1. Ge(100)-(2×1), with one H on each dimer atom, recoil ejection of H from the surface, kick 25° from the outward normal at a random open azimuth to the H atom, which has 1 H-Ge bond to the surface and is outermost, 1.28 nm² cell at 0 K, one trajectory after a recoil of 3.262 eV: r2SCAN molecular dynamics magnetic moment from the spin density inside the H's atomic spheres at a simulation time of 2.73 fs 0.00 μ_B, magnetic moment from the spin density inside the H's atomic spheres at a simulation time of 6.02 fs 0.25 μ_B, magnetic moment from the spin density inside the H's atomic spheres at a simulation time of 12.08 fs 0.34 μ_B